Calculated properties

Ti3NbSi8 (titanium niobium silicide) in Cm
functional: LAK
remark: doubtful: it includes the strain energy of another functional's geometry
ΔH_mix relative to NbSi2 (Cmcm) and TiSi2 (Cmcm): -0.053 meV/atom